Computed values

polar Pca2₁ Hf₀.₅Zr₀.₅O₂ containing Gd on 6.25% of cation sites together with compensating O-site vacancies on 1.56% of O sites, (111) thin film, in-plane biaxial strain +1%, one Hf₁₅Zr₁₅Gd₂O₆₃ quasirandom supercell, homogeneous ferroelectric switching with the path passing through the tetragonal polymorph; r2SCAN+rVV10 (remark: this method missed its lab check; the tetragonal structure is distorted; real films switch at far lower fields); Ec (intrinsic, max. path slope, forward) 10.6 MV/cm; ideal coercive field from the steepest point of the switching energy profile, backward 7.9 MV/cm